We ran DFT (PBE) on the (11-20) facet of MgZn2Te3 (P3m1) (6.7 Å film) and found that its γ_surf is 0.27 J m-2.